According to HSE06, of the electrons alone, at long wavelengths, Cs2PbO3 (Cmcm) has a birefringence of 0.139 and a refractive index of 1.868.
At the r2SCAN, of the electrons alone, at long wavelengths level, KLiTe (P63/mmc) shows a birefringence of 0.014 and a refractive index of 2.010.